Simulation summary

## rhombohedral RaNi3V2O8(OH)2 (No. 166)
r2SCAN+U results
average QTAIM charge of Ra: 1.73 e
average QTAIM charge of Ni: 1.38 e
average QTAIM charge of V: 2.27 e
average QTAIM charge of O: -1.17 e
average QTAIM charge of H: 0.64 e

## C6H13Cl2NO (P-1)
r2SCAN+rVV10 results
average QTAIM charge of C: 0.30 e
average QTAIM charge of H: 0.11 e
average QTAIM charge of O: -1.12 e
average QTAIM charge of N: -1.09 e
average QTAIM charge of Cl: -0.54 e

## tetragonal FrNa2NbSe4 (No. 121)
r2SCAN+rVV10 results
average QTAIM charge of Fr: 0.79 e
average QTAIM charge of Na: 0.86 e
average QTAIM charge of Nb: 1.76 e
average QTAIM charge of Se: -1.07 e

## orthorhombic Y2RhPtAl4 (No. 38)
r2SCAN results
average QTAIM charge of Y: 1.67 e
average QTAIM charge of Rh: -3.69 e
average QTAIM charge of Pt: -3.98 e
average QTAIM charge of Al: 1.08 e